Computed values

Within DFT (PBE), BaSrPd4P4 in C2/m, monoclinic is found to have a volume of 18.6 Å³ per atom.